We ran rev-vdW-DF2 on the reaction RhCp(CO)2* → RhCp(CO)* + CO* on Rh(211) precovered with 7.3 CO per nm² (1.78 nm² cell) and found that its Rh-C bond length in the transition state (breaking bond) is 2.52 Å, its ν_imag of the transition state (magnitude, slab frozen) is 222 cm-1, its transition-state net Bader charge of the adsorbate is -0.21 e and its change in forward activation energy on including zero-point energy is -0.02 eV.